{"formula": "Fe2O5Sr3", "sg": "Immm", "case": "under 4 GPa pressure", "xc": "r2SCAN+rVV10", "magnetic moment per atom [Bohr magnetons per atom]": 0.71}
{"formula": "CoBi2O6", "sg": "P-31m", "case": "+1.6% uniaxial strain along [0001]", "xc": "r2SCAN", "calculated bandgap [eV]": 0.00}
{"formula": "C2CaMgRh2", "sg": "Fmmm", "case": "lattice fixed to that of CaMgRh2N2", "xc": "PBEsol", "density of states within about 0.4 eV of the Fermi energy [states/eV per atom]": 0.420}
{"formula": "Cs3Po2Se2Ta", "sg": "Fmm2", "xc": "r2SCAN", "remark": "without LO-TO splitting", "top zone-centre optical mode [cm⁻¹]": 283}
{"formula": "Co3Ga4Mn", "sg": "P4/mmm", "case": "under uniaxial strain of +3% in the [001] direction", "xc": "PBEsol", "density of states within about 0.2 eV of the Fermi energy [states/eV per atom]": 0.418, "DOS spin polarization near EF [%]": -9.84, "largest single-site spin moment (m_max) [μB]": 2.458, "energy relative to the unstrained structure [meV per atom]": 2.458, "σ_uniaxial (tensile > 0) [GPa]": 2.375}
{"formula": "Ag2RuSc3", "sg": "P4/mmm", "case": "under uniaxial strain of +2% in the [001] direction", "xc": "HSE06", "wavenumber of the lowest-lying optical phonon at the Brillouin zone centre (negative if imaginary) [cm⁻¹]": 75.85}
{"formula": "Nb3Mo2Ru", "sg": "P4/mmm", "xc": "HISS", "volume per atom [Å³/atom]": 16.1}
{"formula": "MgZn5Te6", "sg": "P3m1", "case": "-1.6% biaxial strain in the (10-10) plane", "xc": "PBEsol", "wavenumber of the lowest-lying optical phonon at the Brillouin zone centre (negative if imaginary) [cm⁻¹]": 21.08}
{"formula": "HHfN", "sg": "F-43m", "xc": "PBEsol", "wavenumber of the lowest-lying optical phonon at the Brillouin zone centre (negative if imaginary) [cm⁻¹]": 392.8}
{"formula": "Be2Cd2SeTe3", "sg": "Amm2", "xc": "GLLB-SC", "effective mass of electrons [m_0]": 0.17}
{"formula": "AlGaNa2Te4", "sg": "I-42m", "xc": "r2SCAN+D3(BJ)-ATM", "volume per atom [Å³/atom]": 28.5}
{"formula": "CuNZr2", "sg": "R3m", "xc": "rSCAN", "density of states within about 0.2 eV of the Fermi energy [states/eV per atom]": 0.433, "⟨vF⟩ [10⁵ m/s]": 3.037}